DFT results

When the gas-phase dissociative ionization e⁻ + CoCl2(tmeda) → CoCl2 + tmeda⁺ + 2 e⁻ (tmeda: tetramethylethylenediamine) is calculated with B2GP-PLYP-D3(BJ)//ωB97X-D3(BJ) (remark: not checked against measurements), the thermochemical threshold energy at 0 K is 9.36 eV. We ran B2GP-PLYP-D3(BJ)//ωB97X-D3(BJ) on the gas-phase ion-pair formation e⁻ + CdH → Cd⁺ + H⁻ + e⁻ (remark: not checked against measurements) and found that its thermochemical threshold energy at 0 K is 8.95 eV. When the gas-phase dissociative ionization e⁻ + HfCl4(py) → HfCl3(py)⁺ + Cl + 2 e⁻ (py: pyridine) is calculated with r2SCAN-D4//ωB97X-D3(BJ) (remark: not checked against measurements), the thermochemical threshold energy at 0 K is 10.33 eV. When the gas-phase dissociative electron attachment e⁻ + ZnMeEt → ZnMe⁻ + C2H5 is calculated with ωB97M-V//ωB97X-D3(BJ) (remark: not checked against measurements), the thermochemical threshold energy at 0 K is 2.08 eV. When ion-pair production in the gas phase (e + Co(CO)(NO)(OH2) → H2O⁺ + Co(CO)(NO)⁻ + e) is calculated with B2GP-PLYP-D3(BJ)//ωB97X-D3(BJ) (remark: not checked against measurements), the thermochemical threshold energy at 0 K is 11.61 eV. We ran CCSD(T)//ωB97X-D3(BJ) on the gas-phase dissociative ionization e⁻ + Nb(O)Me2 → Nb(O)Me⁺ + CH3 + 2 e⁻ (remark: not checked against measurements; some of this molecule's thresholds have a large triples correction) and found that its thermochemical threshold energy at 0 K is 10.31 eV. When gas-phase dissociative attachment (e + C2HCl3 → CHCl + CCl2⁻) (parent molecule: trichloroethylene) is calculated with PBE0-D3(BJ)//ωB97X-D3(BJ) (remark: not checked against measurements; a ground state's spin is unsure), the thermochemical threshold energy at 0 K is 4.33 eV. We ran ωB97M-V//ωB97X-D3(BJ) on the gas-phase dissociative ionization e⁻ + SiCl3(OtBu) → SiCl2(OtBu) + Cl⁺ + 2 e⁻ (remark: not checked against measurements) and found that its thermochemical threshold energy at 0 K is 17.87 eV. When the gas-phase dissociative electron attachment e⁻ + TeCl(NHMe) → Te(NHMe) + Cl⁻ is calculated with ωB97M-V//ωB97X-D3(BJ) (remark: not checked against measurements), the thermochemical threshold energy at 0 K is -0.83 eV. We ran r2SCAN-D4//ωB97X-D3(BJ) on the gas-phase dissociative ionization e⁻ + SiH2(NHtBu)2 → SiH(NHtBu)2⁺ + H + 2 e⁻ (remark: not checked against measurements) and found that its thermochemical threshold energy at 0 K is 9.04 eV. When the dissociation of an isolated CoCl2(NH2) molecule into CoCl(NH2) and Cl⁻ upon capture of a free electron is calculated with B2GP-PLYP-D3(BJ)//ωB97X-D3(BJ) (remark: not checked against measurements; an electronic state is unsure), the thermochemical threshold energy at 0 K is -1.66 eV. We ran ωB97M-V//ωB97X-D3(BJ) on gas-phase dissociative attachment (e + AlH2(AsH3) → AsH3 + AlH2⁻) (remark: not checked against measurements) and found that its thermochemical threshold energy at 0 K is -0.74 eV. We ran r2SCAN-D4//ωB97X-D3(BJ) on the gas-phase dissociative electron attachment e⁻ + Si(NMe2)3(OiPr) → Si(NMe2)2(OiPr)⁻ + NMe2 (remark: not checked against measurements) and found that its thermochemical threshold energy at 0 K is 2.87 eV. We ran B2GP-PLYP-D3(BJ)//ωB97X-D3(BJ) on the gas-phase dissociative ionization e⁻ + SnCl2(NMe3) → SnCl(NMe3)⁺ + Cl + 2 e⁻ (remark: not checked against measurements) and found that its thermochemical threshold energy at 0 K is 10.00 eV. When the appearance of F⁺ from gaseous (COF)2 under electron impact (co-products: OCFCO + 2 e⁻) (parent molecule: oxalyl fluoride) is calculated with r2SCAN-D4//ωB97X-D3(BJ), the thermochemical threshold energy at 0 K is 22.38 eV. When the gas-phase dissociative electron attachment e⁻ + SiMe2I → SiMeI + CH3⁻ is calculated with r2SCAN-D4//ωB97X-D3(BJ) (remark: not checked against measurements), the thermochemical threshold energy at 0 K is 2.63 eV.